DFT results

- bare tetragonal SrTiO3(001), SrO-ended, ordered monolayer of the thiol C18H38S (R-SH → RS* + H*, R = octadecyl, H* on a surface anion): rev-vdW-DF2 (remark: this kind of calculation missed its lab check; at one density or more, protons moved, so the layer isn't quite the equation's product) grafting density σ with the lower energy per molecule (tested at 3.3 and 4.95) 3.30 molecules/nm²
- adsorbate-free rutile-type SnO2(110), ordered monolayer of the phosphonic acid C12H24F3O3P (R-PO(OH)2 → RPO3H* + H*, R = 12,12,12-trifluorododecyl, H* on a surface anion): BEEF-vdW on rev-vdW-DF2 geometries (remark: this kind of calculation missed its lab check; sensitive to the slab's thickness; at one density or more, not every molecule is bonded to the surface; at one density or more, a proton has passed between the heads, so the equation gives their average form; at one density or more, protons moved, so the layer isn't quite the equation's product) molecular areal density of lowest energy per molecule (candidates 2.33, 3.11 and 4.66) 2.33 molecules/nm²